| compound | symmetry | system | theory | remark | total energy with respect to the I4/mmm-ordered phase [meV per atom] |
|---|---|---|---|---|---|
| Sc₄GeSe₃ | Pmmm, #47 | - | PET-OMAD-S (machine-learned potential) | - | 8.142 |
| VCo₄Ga₃ | Cmmm, #65 | ordered Cmmm structure with 33% unlike-atom pairs | r2SCAN+rVV10 | doubtful: it includes the strain energy of another functional's geometry | 30.31 |